Calculated properties

formula & symmetry & case & functional & remark & result \\
\hline
NiAs-type chromium(II) telluride & - & (10-12)-oriented surface & DFT-r2SCAN & - & specific surface energy 0.46 J/m^2 \\
TlYNbO2 & P3 & - & DFT-r2SCAN & - & volume 18.4 Å³ per atom \\
Sc3ZrCo3Pd4Sn4 & No. 160 & - & DFT-r2SCAN & the magnetic order is undecided & magnetization M 0.00 μB per atom \\
VCrCo2Si2 & No. 11 & (11-2)-oriented surface & DFT-PBEsol & - & specific surface energy 2.71 J/m^2 \\